Calculated properties

When the etch step (*N)2Si(OH)2 + H2O(g) → (*N)Si(OH)3 + *NH (H2O breaking the Si-N back bond; once the site has reacted with 1 H2O) on amorphous Si₃N₄ surface terminated with 4.3 NH₂ and 4.3 NH per nm² (reacting Si: initial d(Si-O) = 1.63, 1.66 Å, d(Si-N) = 1.75, 1.79 Å, 1.75 Å bond broken, 1.16 nm² supercell) is calculated with r²SCAN+rVV10 (remark: one patch of a glass that a learned potential made; one site of one small amorphous model; the surface is metastable, as it has a lower form), the calculated gap between the highest occupied and lowest unoccupied levels of the thin slab before reaction, including surface states is 3.94 eV and the calculated thin-slab band gap including surface states at the transition state is 3.93 eV.